Calculated properties

crystal  space group  system  method  remark  result
Ir(MeCp)(cod) adsorbed on Ir(211) precovered with 1.1 (MeCp) per nm²  -  1.82 nm² cell, cod: 1,5-cyclooctadiene  RPBE//rev-vdW-DF2  the same calculation in rev-vdW-DF2 missed its lab check on clean surfaces; an adsorbate's ring lies on the surface, and has nearly left its metal  adsorption energy (negative if bound) -0.30 eV
4H-CSi  -  B-F pair (B(C)–F(i)), 4H polytype, charge +4, Cs symmetry  PBEsol at r2SCAN's lattice  -  mean distance from B to 3 C neighbours (for the defect's B, 96-site cell, one k-point) 1.748 Å; bond length F-Si (the shortest at the defect, 96-site cell, one k-point) 1.749 Å
(0001)-oriented wurtzite-type Al0.75Y0.25N between Co(0001) electrodes at zero bias  -  8 cation planes thick, ordered alloy with zigzag chains of the rarer cation, hcp Co strained to fit the film, abrupt single-domain model  PBEsol with a finer k-mesh on r2SCAN+rVV10 geometries  the same calculation in r2SCAN+rVV10 missed its lab check; includes any change in the interface's bonding  change in the electron barrier on polarization switching (pointing away from the electrode minus toward it) -0.26 eV
amorphous GaZnO_x (Ga/Zn = 1/2)  -  Zn atom (bonded to 4 O; 3.24 Å from the defect) at interstitial H (charge -1; as H on metal; nearest metals Zn at 1.6 Å, Zn at 2.0 Å, Zn at 2.7 Å, Zn at 2.9 Å and Zn at 3.0 Å)  LAK on r2SCAN geometries  such values missed their lab check; a learned potential made the glass; usually not the lowest form at this charge; includes a lasting rearrangement of the glass  quadrupole coupling C_Q of ⁶⁷Zn 37.5 MHz
diffusion of the pair of substitutional Mo and a vacancy on Ti sites along the (131) twin boundary in C54 TiSi2  -  with a the shortest axis and c the longest  RPBE  not checked against measurements; a path might leave an antisite behind; a lower path may exist  migration barrier (along [10-1]) 4.35 eV
bare CoSi2(111), ending in a Si-Co-Si trilayer  -  surface Si atom (bonded to 3 Co and 3 Si, and to Cl of the adsorbate; 0.1 Å below the adsorbate-free surface's top heavy atom; one of 3 alike) beside reacted SnCl4 (split into Cl2Sn (on Co and Si) and 2 × Cl (on Co and Si)), coverage 0.91 per nm²  r2SCAN+rVV10  other products may be lower  shortest bond length Si-Co 2.18 Å; longest bond length Si-Co 2.24 Å; shortest bond length Si-Si 2.51 Å; longest bond length Si-Si 2.60 Å; bond length Si-Cl (to the adsorbate) 2.24 Å
α-Al2O3  #167  N-Cu pair (N(O)–Cu(i)), charge +3, spin 3/2, about C1 symmetry, nucleus: O with 4 Al at 1.89 to 2.17 Å and 1 Cu at 1.93 Å, 2.75 Å from the atom with the most spin  r2SCAN on HSE06 geometries  in a test radical the isotropic part was over 25% off the all-electron value  isotropic ¹⁷O hyperfine coupling a -16.9 MHz; axial ¹⁷O hyperfine coupling b (A∥ = a + 2b) -9.44 MHz
diamond cubic Si  #227  Bi-N pair (Bi(Si)–N(i)), in its lowest form at each charge  HSE06  -  relaxation volume (charge 0) 22.9 Å³; slope of the formation energy with tensile biaxial strain in the (001) plane (charge 0, minimum over orientations) -204 meV/%; slope of the formation energy with tensile biaxial strain in the (001) plane (charge 0, maximum over orientations) -120 meV/%; slope of the formation energy with tensile strain under uniaxial stress along [110] (charge 0, minimum over orientations) -140 meV/%; slope of the formation energy with tensile strain under uniaxial stress along [110] (charge 0, maximum over orientations) -26 meV/%